r²SCAN gives Fe on Ga's site with added H near the interface of Si3N4 on the polar faces of GaN (3.2 Å into the GaN from interface 1, the Ga face, (0001), of GaN against Si3N4) (remark: one site in one model; its depth differs with its charge; not checked against measurements) a binding energy (positive if bound) relative to interstitial H 4.9 Å into the GaN, Fermi level at mid-gap of GaN of 0.26 eV and a binding energy of H (positive for bound) referenced to the H interstitial 4.9 Å deep in GaN, EF at the conduction-band minimum of GaN of 1.30 eV.